Crystal	Space group	System	Theory	Remark	Result
Ti3Li	P4/mmm	-	DFT-LDA	-	computed band gap 0.0 eV
Fe4HfSi3	P4/mmm	-1% biaxial strain in the (001) plane	GGA-PBEsol	-	atomic volume 11 Å3/atom
VRu3B	Pm-3m	-	r2SCAN+rVV10	-	mean density of states in a window of roughly ±0.2 eV centred on E_F 0.489 states/eV per atom
BaLiSi	P63/mmc	-	BLYP	-	ΔE_f -0.3 eV/atom
ordered AuBr0.5I0.5	P42cm	-	HSE06+D3(BJ)	doubtful: it relaxed to a cell whose proportions differ from the given one's by over 8%	atomic volume 29 Å3/atom
CdCl2	R-3m	-	rVV10	-	highest zone-center phonon frequency of the computed cell 232.9 cm^-1
Ta2NbC3	P4/nmm	-	r2SCAN meta-GGA	-	ΔE_f -0.7 eV/atom
RbNa2Sc3Se6	Cm	-	GGA-PBEsol	-	static dielectric constant κ 18